SiO$_2$ (amorphous, F coverage 4.1 nm⁻²), etch step (*O)3SiF + CH3F(g) → (*O)2SiF2 + *OCH3 (CH3F breaking the Si-O back bond), 1.45 nm² slab cell, reaction at the Si with starting bonds of 1.56 Å to F and 1.61, 1.62 and 1.64 Å to O, of which the 1.61 Å one is cleaved; HSE06-D3(BJ)//r2SCAN+rVV10 (remark: not checked against measurements; one patch of a glass that a learned potential made; one site of one small amorphous model; the surface is metastable, as it has a lower form); adsorption energy before reaction (negative if bound): -0.31 eV; reaction energy (from the separated reactants to the product, at the best site found): -1.36 eV
Si(111), with one OH on each top Si atom, reaction O-H* + Ti(NMe2)4 → O-Ti(NMe2)3* + HNMe2 (first ligand exchange), cell area 1.15 nm²; HSE06-D3(BJ)//r2SCAN+rVV10 (remark: not checked against measurements); adsorption energy before reaction (negative if bound): -0.78 eV; reaction energy (from the separated reactants to the separated products): -1.34 eV; reaction energy (from the separated reactants to the separated products, at the best site found): -1.48 eV; reaction energy (from the separated reactants to the adsorbed products, before desorption): -1.71 eV; desorption energy of the gaseous product: 0.37 eV
Ge(100)-(2×1), with one H on each dimer atom, reaction Ge-H* + Ti(NMe2)4 → Ge-Ti(NMe2)3* + HNMe2 (ligand exchange on a hydrogen-ended surface), 1.28 nm² cell; rev-vdW-DF2//r2SCAN+rVV10 (remark: not checked against measurements); adsorption energy before reaction (negative if bound): -0.57 eV; reaction energy (from the separated reactants to the separated products): -0.44 eV; reaction energy (from the separated reactants to the adsorbed products, before desorption): -0.64 eV; desorption energy of the gaseous product: 0.20 eV